Computed values

crystal & system & functional & remark & result \\
\hline
unsupported (101) nanosheet comprising 8 cationic layers of orthorhombic Pca21-HfO2 & polar direction c, strained -1.5% along both in-plane directions, compensating ions added per 35 Å² cell: 1 OH⁻ on the positive side, 1 H⁺ on the negative side & LDA on r2SCAN+rVV10 geometries & not checked against measurements; rough, as the bare film leaves this phase & H2O adsorption energy per pair of charges placed on the faces, relative to the clean slab (negative if exothermic) -4.162 eV \\
a free-standing (011) film of 8 cation layers cut from polar orthorhombic (Pca21) Hf0.5Zr0.5O2 & polar axis c, Hf and Zr in alternate planes, 1×2 cell, with 3 × (OH⁻ added on the positive face and H⁺ added on the negative face) per 75 Å² cell & LDA on r2SCAN+rVV10 geometries & not checked against measurements; includes the effect of the field from its faces' net charge; it may have no barrier to the lower form; rough, as the bare film leaves this phase; only metastable & H2O adsorption energy per pair of charges placed on the faces, relative to the clean slab (negative if exothermic) -1.521 eV \\
unsupported (111) nanosheet comprising 2 cationic layers of orthorhombic Pca21-ZrO2 & bulk P along [001], H2O surface density of 4 per 46 Å² on each of the two faces & HSE06 on r2SCAN+rVV10 geometries & the same calculation in r2SCAN+rVV10 missed its lab check; includes the effect of the field from its faces' net charge & ΔE per adsorbed H2O with respect to the clean film (negative when adsorption is favored) -0.945 eV \\